According to r2SCAN+rVV10 on r2SCAN geometries, an additional germanium atom in the amorphous Si₂N₂O matrix (mean over cells' lowest sites) (remark: not checked against measurements; a learned potential made the glass; the guest binds to a flaw of the glass in some cells) has a (+2/0) defect level above the top of the valence band of 1.00 eV.

According to r2SCAN+rVV10, the etch step (*Ge)(*Si)SiCl2 + HCl(g) → (*Ge)SiCl3 + *SiH (HCl breaking the Si-Si back bond; once the site has reacted with 1 HCl) on Cl-terminated Si₀.₅Ge₀.₅(100)-(2×1) with one Cl per dimer atom (1.22 nm² cell) (remark: not checked against measurements; includes the strain of a crowded layer; one random arrangement of the alloy; other bonds change too) has a ΔE_rxn from isolated reactants to product of -0.78 eV.

At the r2SCAN level, an O atom (bonded to 2 In and 2 Zn; to 3 In and 1 Zn without the defect; 3.28 Å from the defect) at an O vacancy (charge 0; the missing O was bonded to 1 In and 3 Zn; nearest metals Zn at 1.6 Å, Zn at 1.8 Å, Zn at 1.8 Å, In at 2.6 Å and Zn at 3.1 Å) in amorphous In-Zn oxide (In:Zn = 1:3) (remark: such values missed their lab check; a learned potential made the glass; the sign means little, as η is near 1) shows a ¹⁷O quadrupolar coupling constant C_Q of -2.73 MHz and an asymmetry parameter η of the electric field gradient tensor of 0.90.

At the DD-r2SCAN level, a W atom occupying an In lattice site next to a native O interstitial in monoclinic InGaZnO₄ (P2/m) (with its cations ordered, on the In site with 6 O neighbours at a mean 2.19 Å, net spin 1 μB at charge +2 and 0 μB at charge +1, in a metastable form at charge +1) (remark: one charge is never the lowest (negative U); from an extrapolated curve; such barriers missed their lab check, and real ones can be far lower) shows a classical thermal barrier for hole capture from the 1D configuration-coordinate model, starting charge state +1 of 0.02 eV.

According to HSE06, Mg on Hf's site next to W on Hf's site in monoclinic HfO2 (P21/c) (charge +1, spin 1/2, about C1 symmetry, nucleus: Hf with 7 O at 2.04 to 2.24 Å, 2.24 Å from the atom with the most spin) (remark: this charge is never the stable one) has an integrated spin magnetization in the atom's Voronoi volume of -0.011 electrons, a p contribution to the site's PAW-sphere spin magnetisation of -0.001 electrons and a d-projected spin magnetization within the atom's PAW sphere of -0.011 electrons.

At the ωB97M-V/SMD//B3LYP-D4 with 12 explicit outer waters level, [TaO(C₆H₅O₃)(OH)₃]- in aqueous media (octahedral, singlet, ligand bound by 1 carbonyl O and 1 phenolic O; ligand, in any protonation state: maltolate) shows a net IAO charge on the outer-sphere waters of -0.37 e.

According to PBEsol, the band of the Si-O stretch of O bonded to Hf and Si (mixed with the Hf-O stretch of O bonded to Hf and Si; one mode per cell) at the reacting site before the step O-HfCl3* + H2O2 → O-HfCl2(OOH)* + HCl (earlier: HfCl4 binds at O-H and loses Cl as HCl) on (101) surface of α-cristobalite SiO₂ with 4.9 Q³ silanols/nm² (1.6 nm² cell) (remark: not checked against measurements) has an infrared intensity I⊥ (per cell, field perpendicular to the surface plane) of 340 km/mol.

At the r2SCAN+rVV10 on rescaled rev-vdW-DF2 geometries level, H diffusion into the Pt(111) surface (the most weakly bound atom of an adsorbed layer of 10.6 H atoms/nm² (5 per cell), with the others left on the surface, from its most stable site up to 2.15 Å deep to that 2.15 to 4.3 Å deep) (remark: not checked against measurements) shows a ZPE-uncorrected overall barrier of 0.23 eV.

According to HSE06, a single chlorine adatom on a free-standing 2H-WS₂ monolayer compressed biaxially by 2% (remark: not checked against measurements) has a binding energy of the free neutral atom to the sheet (positive if bound) of 0.49 eV.

At the LDA + Kubo-Greenwood on PBEsol geometries level, fluorine atoms randomly occupying copper lattice sites in cubic Cu (Fm3̄m) (12.0 per 100 lattice sites, atoms at rest, averaged over directions) (remark: the lattice partly rebuilt itself on relaxing) shows a residual (zero-temperature) resistivity of 64.8 μΩ-cm and a residual electrical resistivity normalized by defect concentration of 5.4 μΩ cm per % of sites.

At the r2SCAN+rVV10 level, a C atom (in C8H19N2Ta; bonded to 3 H and C; one of 5 alike) of the adsorbed product of the step O-H* + O-Ta(NtBu)(NEt2)2* → (O)2Ta(NtBu)(NEt2)* + HNEt2 (earlier: Ta(NtBu)(NEt2)3 binds at O-H and loses NEt2 as HNEt2) on amorphous Ta₂O₅ surface with OH at an areal density of 4.7 nm⁻² (coverage 0.79 per nm²) (remark: one small patch, and a learned potential made the glass; the surface is metastable, as it has a lower form; the product may have lower forms) shows a bond distance R(C–H) of 1.09 Å, a bond distance R(C–C) of 1.52 Å and a z coordinate relative to the highest non-hydrogen atom of the slab without adsorbate of 0.9 Å.

According to LAK on r2SCAN geometries, an O atom (bonded to 1 In and 2 Ga; 3.01 Å from the defect) at interstitial H (charge +1; as a hydroxyl; nearest metals In at 2.5 Å, In at 2.6 Å, Ga at 2.6 Å, In at 3.0 Å and In at 3.3 Å) in amorphous In-Ga oxide (In:Ga = 2:1) (remark: such values missed their lab check; a learned potential made the glass) has a ¹⁷O quadrupolar coupling constant C_Q of 4.53 MHz.

According to r2SCAN, an additional silver atom in the amorphous GeSe₂ matrix (charge -1, mean over cells' lowest sites) (remark: this method missed its lab check; a learned potential made the glass; the guest binds to a flaw of the glass in some cells) has a distance from Ag to its nearest neighbor of 2.57 Å.

According to HISS, (Si2O)≡P in place of (Si2O)≡Si• near the HfSiO₄/Si(001) interface (0.6 Å into the Si from interface 2, the lower (001) face of Si against HfSiO4) (remark: one site in one model; shallow levels aren't counted) has a q for all EF within the Si band gap of 0.00 e.

According to HSE06, B at a substitutional site next to Mg at a substitutional site in cubic diamond (C) (charge +1, spin 1, about C3v symmetry, nucleus: C with 4 C at 1.53 to 1.54 Å, 3.74 Å from the atom with the most spin, mean of 6 alike) has an isotropic HFCC for ¹³C of 2.28 MHz, a ¹³C anisotropic hyperfine parameter b (A∥ = a + 2b) of 0.75 MHz, an integrated spin magnetization in the atom's Voronoi volume of 0.009 electrons, a s contribution to the site's PAW-sphere spin magnetisation of 0.001 electrons and a p contribution to the site's PAW-sphere spin magnetisation of 0.006 electrons.

According to r2SCAN, Mg on Si's site next to interstitial C in 4H-SiC (P63mc) (4H polytype, charge +1, Cs symmetry, local vibrational mode: the 7th highest of 8, mostly of atoms other than the defect's C and Mg, in a phonon gap) has a squared amplitude of the normalized mass-weighted eigenvector on a C atom 2.11 Å from the defect Mg of 0.26, a fraction of the mode's kinetic energy on one C atom 1.68 Å from the defect C (larger fraction of 2 such atoms) of 0.08, a fraction of the mode's kinetic energy on a C atom 1.68 Å from the defect C (smaller fraction of 2 such atoms) of 0.07, a kinetic energy fraction of the mode localized on the larger contributor of the 2 Si neighbors at 2.54 Å from the defect Mg of 0.06, a fraction of the mode's kinetic energy on a Si atom 2.54 Å from the defect's Mg atom (smaller fraction of 2 such atoms) of 0.06 and a kinetic energy distribution (KED) fraction for the C atom in the defect of 0.05.

According to r2SCAN+rVV10, the ligand transfer F* + HCl → Cl* + HF, which hands Cl to the added Zn atom (originally bonded to 5 F) on ZnF2(110) with one added ZnF2 unit (1.65 nm² cell) (remark: not checked against measurements; the product has a lower form) has a ΔE_reaction, most strongly bound state found to noninteracting products of 1.14 eV.

At the r2SCAN level, an O atom (bonded to 1 In and 3 Zn; 3.27 Å from the defect) at interstitial H (charge +1; as a hydroxyl; nearest metals Zn at 2.4 Å, Zn at 2.4 Å, Zn at 2.4 Å, Zn at 2.6 Å and In at 2.7 Å) in a-In–Ga–Zn–O with cation ratio In:Ga:Zn = 1:1:4 (remark: not checked against measurements; a learned potential made the glass; includes a lasting rearrangement of the glass; without the cell's charged background, about 0.2 eV higher per unit of positive charge; with the core hole its sign may differ) shows an initial-state chemical shift of the O 1s binding energy from its mean in the defect-free film of -0.33 eV and an initial-state oxygen 1s core-electron binding energy minus that of the same atom without the defect of -0.01 eV.

At the RPBE on r2SCAN geometries level, a vanadium atom occupying an Al lattice site in cubic OsAl (Pm3̄m) (remark: not checked against measurements) shows a V impurity formation energy, referenced to bulk V and bulk Al of -0.38 eV.

At the ωB97X-D3(BJ) level, the gas-phase protolysis Rh(C2H4)2(acac) + N2H4 → Rh(NH2NH)(C2H4)2 + Hacac (Hacac: acetylacetone (enol), acac: acetylacetonate) shows a r(Rh–O) of the reacting bond in the first reactant of 2.05 Å, a Mayer bond index for the Rh-O bond that reacts in the first reactant of 0.72, an atomic charge of Rh in the first reactant from Hirshfeld population analysis of 0.36 e, a length of the reacting H–N bond in the second reactant of 1.02 Å and a second-reactant Mayer bond order for the H–N bond that undergoes reaction of 0.99.

According to transition-state theory on rev-vdW-DF2 with r2SCAN+rVV10's prefactor, one adsorbed Bi atom on the bare (110) surface of NiAl (remark: the same calculation in r2SCAN+rVV10 missed its lab check on barriers) has a k_hop,2 per path, second-easiest direction (T = 25 °C) of 1600 s⁻¹, a k_hop,2 per path, second-easiest direction (T = 100 °C) of 96000 s⁻¹, a k_hop,2 per path, second-easiest direction (T = 250 °C) of 1e+07 s⁻¹ and a k_hop,2 per path, second-easiest direction (T = 400 °C) of 1.4e+08 s⁻¹.

At the r2SCAN level, polar orthorhombic (Pca21) HfO₂ with Y on 6.25% of the cation sites and compensating vacancies on 1.56% of the O sites ((001) film at -1% biaxial strain, one quasi-random Hf30Y2O63 cell, uniform polarization reversal through the tetragonal structure) (remark: not checked against measurements) shows a ferroelectric switching energy barrier of 70.7 meV per formula unit, an energy difference between the reversed and initial states at fixed dopant positions of 18.8 meV per formula unit and a Psp (half the switching charge along c) of 50.3 μC/cm2.

According to PBE0-D3(BJ)/SMD//B3LYP-D4, Si–N bond rupture upon HF attack on the silicon nitride model compound Si(OH)₃-NHSiH₃ in aqueous media (no further explicit waters, etchant at 1 mol/L, associative path) (remark: this method missed its lab check) has a Gibbs free energy of association of the separated reactants into the reactant complex at 25 °C of 2.2 kJ mol⁻¹, a relative Gibbs energy of TS1 (Si-F bond forming and H transfer, 25 °C, separated reactants taken as zero) of 50.6 kJ mol⁻¹, a ΔG(separated reactants → intermediate adduct) at 25 °C of -37.5 kJ mol⁻¹, a ΔG of TS2 vs. separated reactants (Si–N cleavage, 25 °C) of -25.5 kJ mol⁻¹ and a relative Gibbs energy of the post-reaction complex (25 °C, separated reactants as zero) of -60.5 kJ mol⁻¹.

According to ωB97M-V/SMD//B3LYP-D4, the fourth transition state in the aqueous cleavage of the Si-O bond of SiF3-OSi(OH)3 (a cluster model of SiO2) by water (helped by F⁻) (3 further explicit waters, etchant at 1 mol/L, associative path; at this point: Si-O breaks) has a Wiberg index of the scissile Si–O bond to the leaving group of 0.08, an IAO net charge q(Si) of the central atom of 2.01 e and a charge of the departing O atom in the intrinsic atomic orbital basis of -0.91 e.

At the r2SCAN level, an In atom occupying a Ga lattice site next to a Ga vacancy in wurtzite GaN (P6₃mc) (net spin 2 μB at charge +1 and 3 μB at charge 0) (remark: the same atoms are lower as another defect; may be a broken-symmetry spin state; the spin is unsure; such values missed their lab check) shows a relaxation energy in charge state +1, from the equilibrium geometry of charge state 0 of 0.28 eV, a Huang–Rhys factor for lattice relaxation after the charge-state change 0 → +1, evaluated in charge state +1 of 6.6, an effective vibrational quantum ħΩ at charge +1 along the generalized coordinate Q between charge states +1 and 0 of 28 meV, a relaxation energy in charge state 0, from the equilibrium geometry of charge state +1 of 0.29 eV, a Huang–Rhys factor for lattice relaxation after the charge-state change +1 → 0, evaluated in charge state 0 of 6.9 and an effective vibrational quantum ħΩ at charge 0 along the generalized coordinate Q between charge states +1 and 0 of 28 meV.

According to r2SCAN on r2SCAN+rVV10 geometries, one CO2 molecule in non-crystalline TiSi₂O₆ (at one cell's lowest site, centred 2.92 Å from the nearest atom of the undisturbed glass, closest contact O to O 2.80 Å) (remark: not checked against measurements; a learned potential made the glass; for the intact gas, which may also react with the glass) has a binding energy of the dissolved species in the host (free gas as zero, negative if bound) of -0.13 eV.

According to DD-PBE0 on HSE06 geometries, a Co atom occupying a Ti lattice site in rutile TiO₂ (P4₂/mnm) (charge 0, spin 1/2, about C1 symmetry, nucleus: O with 2 Ti at 1.87 to 2.07 Å and 1 Co at 1.89 Å, 1.89 Å from the atom with the most spin) (remark: a lower, rearranged state exists) has a Fermi contact hyperfine coupling a_iso of ¹⁷O of -1.92 MHz, an A_dip(¹⁷O) (A∥ = A_iso + 2A_dip) of 5.67 MHz, a ¹⁷O quadrupole coupling constant of -5.50 MHz and an integrated spin magnetization in the atom's Voronoi volume of 0.003 electrons.

According to PBEsol ΔSCF on r2SCAN+rVV10 geometries, an F atom (bonded to Si) of intact adsorbed SiF2 on bare α-Al2O3(0001) (coverage 0.73 per nm²) (remark: its lab check passed, but had no case like this; partly dissociated, with a bond stretched by over 18%; at best metastable, as a reacted form is lower) has a F 1s core-level binding energy (CLBE, from the surface's pre-adsorption vacuum level, aligned to one measured peak) of 690.83 eV.

At the r2SCAN on HSE06 geometries level, a Sc atom occupying a Zr lattice site in m-ZrO₂ (charge +1, spin 1, about C1 symmetry) (remark: a lower, rearranged state exists) shows a N↑ − N↓ summed over all O atoms of 2.09 electrons, a N↑ − N↓ summed over all Sc atoms of -0.02 electrons and a N↑ − N↓ summed over all Zr atoms of -0.07 electrons.

According to rev-vdW-DF2, HI* → H* + I* on CH₂CHCH₂-precovered Mo(110) (2.7 CH₂CHCH₂/nm²) (1.12 nm² cell) (remark: this method missed its lab check on clean surfaces' barriers; any barrier to entering the layer is left out) has a saddle-point energy with respect to the gaseous reactant of -0.48 eV.

According to RPBE, tetragonal RuO₂ (P4₂/mnm) (rutile-type structure, in shear on (110) along [001], other stresses relaxed) (remark: the same calculation in r2SCAN missed its lab check; in r2SCAN an instability sets in before the peak; the crystal gives way abruptly) has a theoretical shear strength at the first true-stress peak of 23.7 GPa.

At the PBEsol on rescaled r2SCAN geometries level, a freestanding 0.38-nm-thick (111)-oriented thin film of cubic TaN (Fm3̄m) (3 atomic layers, both faces Ta-terminated) (remark: not checked against measurements) shows an excess energy with respect to bulk at 0 K with metallic tantalum as the reference for surplus atoms of 0.846 eV/atom and an excess energy normalised by nominal surface area (T = 0 K, extra atoms referred to tantalum metal) of 2.45 J/m2.